DFT results

We ran rev-vdW-DF2 on CHC(O)CO on the (100) surface of iridium and found that its shortest bond from adsorbate C to surface Ir is 1.99 Å, its shortest bond from adsorbate O to surface Ir is 2.08 Å, its C-H bond length within the adsorbate is 1.10 Å, its longest C-C bond length within the adsorbate is 1.54 Å and its longest C-O bond length within the adsorbate is 1.30 Å.